When MnP-type nickel monosilicide (ε_[100] = +1%, uniaxial) is calculated with SevenNet-l3i5 (machine-learned potential), the minimum optical phonon frequency ω_min at the Γ point (imaginary modes negative) is 127.3 cm⁻¹.